Simulation summary

hexagonal K<sub>5</sub>AgP<sub>2</sub> (space group P6<sub>3</sub>/mmc), neutral point defect Va<sub>Ag</sub> by r²SCAN → change in total cell magnetization due to one vacancy 0.99 Bohr magnetons
alpha-GeSe (space group Pnma), neutral point defect Va<sub>Se</sub> by r²SCAN+D4 → change in total cell magnetization due to one vacancy 0.00 Bohr magnetons
hexagonal TiRe<sub>4</sub>N<sub>3</sub> (space group P-6m2), neutral point defect Va<sub>N</sub> by r²SCAN → change in total cell magnetization due to one vacancy 0.00 Bohr magnetons
tetragonal Li<sub>4</sub>Ag<sub>5</sub>CuCd<sub>4</sub>In<sub>10</sub>S<sub>24</sub> (space group P-4), neutral point defect Va<sub>Ag</sub> by r²SCAN+rVV10 → change in total cell magnetization due to one vacancy 0.94 Bohr magnetons
monoclinic Cu<sub>3</sub>TiO<sub>4</sub> (space group C2/m), neutral point defect Va<sub>O</sub> by r²SCAN → change in total cell magnetization due to one vacancy 2 Bohr magnetons
tetragonal ordered Ba<sub>0.2</sub>Ca<sub>0.8</sub>S (space group I4/mmm), neutral point defect Va<sub>S</sub> by r²SCAN → change in total cell magnetization due to one vacancy 0.00 Bohr magnetons
Ba2MnTiO6 (space group R3m), neutral O vacancy by r²SCAN → change in total cell magnetization due to one vacancy 0.00 Bohr magnetons
GaAl(BO3)2 (space group R-3), neutral O vacancy by r²SCAN → change in total cell magnetization due to one vacancy 0.00 Bohr magnetons